Calculated properties

- 4H-SiC (P63mc), interstitial F next to interstitial O, 4H polytype, charge 0, spin 1/2, about Cs symmetry, nucleus: C with 1 O at 1.40 Å and 3 Si at 1.84 to 2.22 Å, with the most spin: hybrid DFT (HSE06) (remark: this charge is never the stable one) A_iso(¹³C) 110 MHz, dipolar ¹³C hyperfine coupling constant T (A∥ = a_iso + 2T) 65.3 MHz, net unpaired spin inside the atomic Voronoi polyhedron 0.623 electrons, atomic s spin population ρs (PAW sphere) 0.027 electrons, spin-up minus spin-down p occupation in the atom's PAW sphere 0.351 electrons